bare Ru(0001), reaction RuO4 → RuO4* (between the inhibitors) at a full inhibitor layer of butanoic acid (bound by nPrCOOH → C4H7O2* + ½ H2; 6.3 per nm²), less one molecule per cell,, 1.57 nm² cell by rev-vdW-DF2//r²SCAN+rVV10 (remark: not checked against measurements; the adsorbed precursor is ionized, so this holds only at about one per cell; the inhibitors move aside, over an unknown barrier; the top may be a constrained point on the way into the layer) -> activation barrier (from the adsorbed state) 0.82 eV
clean (110) facet of W, reaction [C6H5S]* + HfCl4 → Cl* + [C6H5S]HfCl3* at a full inhibitor layer of benzenethiol (bound by PhSH → C6H5S* + ½ H2; 2.0 per nm²), less one molecule per cell,, surface cell area 1.48 nm² by r²SCAN+rVV10 (remark: not checked against measurements; a higher saddle may lie on the way) -> transition-state energy (relative to the separated reactants) -2.31 eV, activation barrier (from the adsorbed state) 0.89 eV
clean (110) facet of Cu, reaction HfCl4 → HfCl3* + Cl* at a full inhibitor layer of aniline (bound by aniline → C6H6N* + ½ H2; 3.7 per nm²), surface cell area 1.08 nm² by rev-vdW-DF2//r²SCAN+rVV10 (remark: not checked against measurements; the inhibitors move aside, over an unknown barrier) -> reaction energy (from the separated reactants to the adsorbed products) -0.35 eV
Mo(cht)(CO)3-dosed a-HfO2, 6.7 OH/nm², i.e. Mo(cht)(CO)3 → Mo(cht)(CO)2* + CO, H2 adsorbed, 10 Pa gas pressure, 1.19 nm² cell by transition-state theory on r²SCAN+rVV10 (remark: not checked against measurements; one patch of a glass that a learned potential made; the precursor's own reaction is doubtful; the reference surface relaxed to a lower form) -> log10 of the equilibrium fractional coverage by the intact molecule, ignoring reactions (250 °C) -8.0
amorphous SiO2 with 4.1 OH per nm², reaction O-H* + Si(NCO)4 → O-Si(NCO)3* + HNCO at a full inhibitor layer of (dimethylamino)trimethylsilane (bound by SiMe3(NMe2) + H* → SiC3H9* + C2H7N; 2.8 per nm²), less one molecule per cell,, 1.45 nm² cell, gas at 10 Pa by transition-state theory on ωB97M-V//r²SCAN+rVV10 (remark: not checked against measurements; one patch of a glass that a learned potential made; the slab has a lower form; with estimated vibrations) -> log10 of the net rate per site in s⁻¹, ignoring competing reactions (150 °C) -11.6, log10 of the net rate per site in s⁻¹, ignoring competing reactions (250 °C) -9.9, log10 of the net rate per site in s⁻¹, ignoring competing reactions (350 °C) -8.7
β-Si3N4(0001) with 6.0 Si-H and 6.0 NH per nm², reaction Si-H* + MoCl5 → Si-MoCl4* + HCl, 1.50 nm² cell by r²SCAN+rVV10 (remark: this method missed its lab check on barriers; an approximate top, which may be no true saddle; includes a rearrangement of the surface; the adsorbed molecule has a nearly broken bond) -> activation barrier (from the adsorbed state) 1.60 eV
bare TiN(100) surface, dicobalt hexacarbonyl tert-butylacetylene adsorbed on a full inhibitor layer of aniline (bound by aniline → C6H6N* + ½ H2; 4.5 per nm²), 10 Pa gas pressure, 1.78 nm² cell by transition-state theory on optB88-vdW//r²SCAN+rVV10 (remark: not checked against measurements; with estimated vibrations) -> log10 of the equilibrium fractional coverage by the intact molecule, ignoring reactions (250 °C) -8.1
clean (111) facet of Pt, reaction MoO2Cl2 → MoO2Cl* + Cl* at a full inhibitor layer of butylphosphonic acid (bound by BuPO3H2 → PC4H10O3* + ½ H2; 4.8 per nm²), surface cell area 1.67 nm² by optB88-vdW//r²SCAN+rVV10 (remark: not checked against measurements) -> reaction energy (from the separated reactants to the adsorbed products) 0.27 eV
amorphous MoO3 slab with a surface OH density of 4.1 per nm², modeling the native oxide on molybdenum, reaction [C2H5O]* + MoO2Cl2 → Cl* + [C2H5O]MoO2Cl at a full inhibitor layer of ethanol (bound by EtOH + OH* → C2H5O* + H2O; 3.4 per nm²), 10 Pa gas pressure, 1.46 nm² cell by transition-state theory on r²SCAN+rVV10 (remark: not checked against measurements; one patch of a glass that a learned potential made; with estimated vibrations) -> Arrhenius activation energy of desorption of the gaseous product (400 °C) 0.94 eV, log10 of the prefactor of desorption of the gaseous product in s⁻¹ (400 °C) 19.3, log10 of the rate constant of desorption of the gaseous product in s⁻¹ (400 °C) 12.3